Simulation summary

## ZnCuAs (P6₃mc), +1.6% biaxial strain parallel to (112̄0)
r2SCAN results
lowest optical phonon at the zone centre (negative if imaginary): 37.88 cm⁻¹

## In2Ga4PAs5 (Pmm2)
r2SCAN results
lowest optical phonon at the zone centre (negative if imaginary): 50.93 cm⁻¹

## CaGe₂O₅ (P1̄)
PBEsol results
lowest optical phonon at the zone centre (negative if imaginary): 101.4 cm⁻¹

## SnHg₂SiAs₄ (I4̄2m)
PBEsol results
lowest optical phonon at the zone centre (negative if imaginary): 14.17 cm⁻¹